DFT results

Calculations on orthorhombic KH₂SCl in No. 51 with r²SCAN+rVV10 yield a ΔE_f of -1.0 eV per atom. In the lab, NiSe (phase not stated) shows a formation enthalpy of -14.1 kcal/mol (298 K). With r²SCAN, we obtain for hexagonal nickel selenide (NiSe) in No. 194 a ΔE_f of -0.3 eV per atom. Calculations on PrRh6B2C in I4/mmm with r²SCAN+rVV10 yield a ΔE_f of -0.3 eV per atom. Calculations on monoclinic niobium diarsenide (NbAs₂) in No. 12 with r²SCAN+rVV10 yield a ΔE_f of -0.6 eV per atom. With r²SCAN, we obtain for rhombohedral TlScO₂ in No. 166 a ΔE_f of -2.6 eV per atom. Calculations on orthorhombic Sr₂Pd₂InH₄ in No. 71 (NSP calculation) with r²SCAN yield a ΔE_f of -0.6 eV per atom. Calculations on hexagonal KHgSb in No. 194 with r²SCAN yield a ΔE_f of -0.5 eV per atom. Calculations on cubic Y₃Sn in No. 221 with r²SCAN yield a ΔE_f of -0.5 eV per atom. With r²SCAN+D4, we obtain for triclinic As₄OS₃·H₂O in No. 1 a ΔE_f of -0.5 eV per atom. Calculations on NaCrON in Pna21 with r²SCAN yield a ΔE_f of -1.3 eV per atom. With r²SCAN, we obtain for tetragonal VMo₉ in No. 83 a ΔE_f of 0.0 eV per atom. Calculations on rhombohedral MgMnTc₂O₆ in No. 146 with r²SCAN+U yield a ΔE_f of -2.1 eV per atom. Calculations on orthorhombic PbTh₂O₄F₂ in No. 59 with r²SCAN yield a ΔE_f of -3.6 eV per atom. With HSE06, we obtain for LiCaAs in Pnma a ΔE_f of -1.2 eV per atom. Calculations on tetragonal BaMg₂P₂ in No. 139 with LAK yield a ΔE_f of -1.1 eV per atom. Calculations on SrLaCuFeO5 in Pmm2 with r²SCAN+U yield a ΔE_f of -2.4 eV per atom. Calculations on cubic CeCr₃Re₄O₁₂ in No. 204 with r²SCAN+U yield a ΔE_f of -1.9 eV per atom. With HSE06, we obtain for orthorhombic magnesium tin nitride (MgSnN₂) in No. 26 a ΔE_f of -0.4 eV per atom. Calculations on rhombohedral NaY₆CoI₁₂ in No. 148 with r²SCAN+U+rVV10 yield a ΔE_f of -1.4 eV per atom. With r²SCAN, we obtain for tetragonal La₂MoO₆ in No. 142 a ΔE_f of -3.2 eV per atom. Calculations on tetragonal CsAg₂P in No. 141 with HSE06 yield a ΔE_f of -0.2 eV per atom. Calculations on monoclinic LiCuO₂ in No. 12 with r²SCAN+rVV10 yield a ΔE_f of -1.3 eV per atom. In the lab, FeTiO3 (R-3) shows a formation enthalpy of -1239 kJ/mol (ilmenite, 298 K). With PBE, we obtain for ilmenite iron(II) titanate a ΔE_f of -2.2 eV per atom. Calculations on K3Li3As2 in R-3m with r²SCAN yield a ΔE_f of -0.6 eV per atom. Calculations on tetragonal Rb₂AgAuC₄ in No. 139 with r²SCAN yield a ΔE_f of 0.2 eV per atom. With r²SCAN, we obtain for TaVN2 in P-6m2 a ΔE_f of -1.3 eV per atom. With LDA, we obtain for tetragonal KHgBi in No. 109 a ΔE_f of -0.3 eV per atom. With PBE, we obtain for rhombohedral Ni₆Mn₃Se₄S₄ in No. 160 (NSP calculation) a ΔE_f of -0.4 eV per atom. Calculations on monoclinic LaICl₃ in No. 11 with r²SCAN+rVV10 yield a ΔE_f of -2.2 eV per atom. With r²SCAN, we obtain for LuVH4 in P4/mmm a ΔE_f of -0.5 eV per atom. Calculations on AgBaF5 in P-1 with r²SCAN yield a ΔE_f of -2.5 eV per atom. Calculations on tetragonal LiRh₂Si₂ in No. 127 with PBE yield a ΔE_f of -0.8 eV per atom.